## Zr (P63/mmc), F trapped at a vacancy, vacancies in equilibrium, under 1 bar each of HF and H2, if no compound forms
RPBE on rescaled r2SCAN geometries results
remark: not checked against measurements
log₁₀ solubility of F (F/host atomic ratio) at 100 °C: -14.3
log₁₀ solubility of F (F/host atomic ratio) at 400 °C: -9.5
log₁₀ solubility of F (F/host atomic ratio) at 800 °C: -7.2

## amorphous Al₂O₃ sandwiched between TiN(001) electrodes with 5.2 additional O atoms/nm², added O atom (bonded to 1 Al at 1.70 Å and 1 Ti at 1.75 Å with an angle of 119°; 1.7 Å into the amorphous Al2O3 from the electrode's outer plane) at interstitial O (1.7 Å into the amorphous Al2O3 from the electrode's outer plane) in a stack
r2SCAN ΔSCF results
remark: atoms' shifts narrowly missed their lab check; one small model of the interface; the stack has a lower, rebuilt form; includes a wider rearrangement of the stack; atoms move off their sites; the shift's zero is unsure by a few tenths of an eV
ΔBE(O 1s) vs. the defect-free a-Al₂O₃ average at 3–5.5 Å from the metal: -1.07 eV

## amorphous oxide with a metal composition of In:Ga:Zn = 3:2:1, In atom (neighbours O at 2.04, 2.06, 2.20, 2.24 and 2.33 Å; nearest metal In at 2.95 Å), defect-free, quenched sample 8
r2SCAN ΔSCF results
remark: not checked against measurements; a learned potential made the glass
In 3d core-level binding energy shift relative to the In average in the defect-free film: -0.05 eV

## amorphous oxide of In and Zn in the atomic ratio 1:5, In atom (bonded to 5 O; 3.38 Å from the defect) at an O vacancy with one H 2.7 Å away (charge -1; as H on metal; the missing O was bonded to 4 Zn; the metals nearest to the vacant site are Zn at 1.6 Å, Zn at 1.7 Å, Zn at 1.7 Å, Zn at 2.8 Å and Zn at 3.1 Å)
r2SCAN results
remark: not checked against measurements; a learned potential made the glass; metals trap two of the electrons, and in HSE06 such forms are almost never as stable as charge +1; without the cell's charged background, about 0.2 eV higher per unit of positive charge; with the core hole its sign may differ
initial-state chemical shift of the In 1s binding energy from its mean in the defect-free film: 0.07 eV
In 1s binding energy shift without final-state effects, relative to the same atom in the absence of the defect: -0.16 eV

## AlAs, Cu incorporated on the Al sublattice, in its lowest form at each charge
r2SCAN results
remark: the spin is unsure; not checked against measurements
(0/-) level relative to the valence band maximum: 0.42 eV
dε(0/-1)/dP, referenced to the VBM: 3 meV/GPa
d[EC − ε(0/-1)]/dP: -22 meV/GPa

## GaN, pair made of Si incorporated on the Ga sublattice and Ca incorporated on the Ga sublattice, charge 0, C1 symmetry, local vibrational mode: the 3rd highest of 9, mainly a stretch of N-Si
r2SCAN results
remark: may lie within the host's longitudinal optical band
harmonic wavenumber: 767 cm-1
wavenumber ν̃ in the harmonic approximation (Si-30 replacing Si-28 on the defect's Si site): 764 cm-1
harmonic frequency ω with nitrogen-15 substituted for one nitrogen-14 atom at a distance of 1.79 Å from the defect's silicon: 756 cm-1

## ZrSi₂ (Cmcm)
r2SCAN results
bulk electronic density of states at EF: 0.206 states/(eV atom)

## manganese substituted for ruthenium at the coincidence-site-lattice (CSL) interface of RuAl(110) and Ti(0001), one solute atom per 1.26 nm², matched at 10:18 surface cells, rotated by 5.3°, Ti strained by -2.2% and -4.2%
RPBE results
remark: not checked against measurements; an idealized interface, with no sites tried inside the Ti
E_seg at the most stable segregation site, relative to a substitutional site in bulk RuAl (negative if bound): 0.10 eV